Calculated properties

corundum (Al2O3), point defect H_O, charge state -2, 1 unpaired electron, off-center H, resembling a vacancy-interstitial pair / HSE06 / on-site spring constant k_min of hydrogen in the most compliant direction: 3.8 eV/Å² / intermediate principal on-site spring constant k_mid of hydrogen: 7.7 eV/Å² / largest eigenvalue of the on-site force-constant matrix of H: 10.9 eV/Å²